Calculated properties

At the r2SCAN meta-GGA level, Cs2PtU3O12 [#166] shows a 5p orbital population per Cs atom (occupied states) of 5.9, a band center ε_5p − E_VBM of occupied Cs states of -7.24 eV, a 5d orbital population per Pt atom (occupied states) of 7.4, a band center ε_5d − E_VBM of occupied Pt states of -3.66 eV, a 6d orbital population per U atom (occupied states) of 1.7 and a band center ε_6d − E_VBM of occupied U states of -3.76 eV.
At the r2SCAN meta-GGA level, Sc3Zn3N [#227] shows a Sc 3d partial density of states at the Fermi level per eV per Sc atom of 0.69, a Zn 3d partial density of states at the Fermi level per eV per Zn atom of 0.012 and a N 2p partial density of states at the Fermi level per eV per N atom of 0.050.
According to r2SCAN+rVV10, Rb2AgMnS4 [#70] has a net magnetic moment μ of 0.2 Bohr magnetons per atom.
According to r2SCAN+rVV10, BaBiAs [#11] has an optical dielectric constant (real part, 633 nm) of -5.3 and an imaginary part of the dielectric constant at a wavelength of 633 nm of 7.0.
At the r2SCAN meta-GGA level, TaPd7Pt4 [#2] shows a ΔE_f of -0.3 eV/atom.
At the r2SCAN+rVV10 level, Cs3Mg2SnCl9 [#164] shows a theoretical min. direct gap (incl. SOC) of 3.87 eV.
At the r2SCAN meta-GGA level, ordered Ge0.5Si0.5 [#187] shows a band-gap shift per unit pressure of 0.8 meV/GPa, a theoretical volumetric deformation potential of the energy gap of -0.07 eV, a theoretical change in the smallest direct energy gap per unit volumetric strain of -3.13 eV and a hydrostatic bulk modulus of 84.4 GPa.
According to r2SCAN+rVV10, La4Bi2AsP [#10] has a La 5d partial density of states at the Fermi level per eV per La atom of 0.083, a La 4f partial density of states at the Fermi level per eV per La atom of 0.019, a Bi 6s partial density of states at the Fermi level per eV per Bi atom of 0.00, a Bi 6p partial density of states at the Fermi level per eV per Bi atom of 0.10, an As 4s partial density of states at the Fermi level per eV per As atom of 0.00 and an As 4p partial density of states at the Fermi level per eV per As atom of 0.040.
According to r2SCAN meta-GGA, Ti2Co3In [#123] has a volume-specific absorption cross-section σ_abs/V of a small sphere in H₂O (400–700 nm) of 7.9 μm²/μm³ and a volume-specific absorption cross-section σ_abs/V of a small sphere in H₂O (700–1350 nm) of 3.3 μm²/μm³.
At the r2SCAN meta-GGA level, Y4Pt3Cu [#25] shows a volume of 22 Å³ per atom.
According to r2SCAN meta-GGA, ZrPd2Pt8 [#12] has an avg. Bader vol. (Zr) of 11.0 Å3, an avg. Bader vol. (Pd) of 14.3 Å3 and an avg. Bader vol. (Pt) of 16.5 Å3.
At the r2SCAN+rVV10 level, RbAcSeS [#160] shows a conduction-band effective mass parallel to the ab plane of 0.57 m_0 and a m_e* along c of 1.2 m_0.
At the r2SCAN meta-GGA level, Mg4BiSbN [Cmcm] shows an average partial charge on magnesium by Bader partitioning of 1.63 e, an average partial charge on bismuth by Bader partitioning of -1.92 e, an average partial charge on antimony by Bader partitioning of -2.05 e and an average partial charge on nitrogen by Bader partitioning of -2.54 e.
According to r2SCAN meta-GGA, Zr2Ru12P7 [#174] has a volume-specific absorption cross-section σ_abs/V of a small sphere in H₂O (400–700 nm) of 9.6 μm²/μm³ and a volume-specific absorption cross-section σ_abs/V of a small sphere in H₂O (700–1350 nm) of 2.9 μm²/μm³.
At the r2SCAN+rVV10 level, Cs4VPo4 [#137] shows a net magnetic moment μ of 0.0 Bohr magnetons per atom.
According to r2SCAN meta-GGA, SrRuRhB2 [#119] has an avg. Bader vol. (Sr) of 19.3 Å3, an avg. Bader vol. (Ru) of 19.2 Å3, an avg. Bader vol. (Rh) of 19.0 Å3 and an avg. Bader vol. (B) of 12.5 Å3.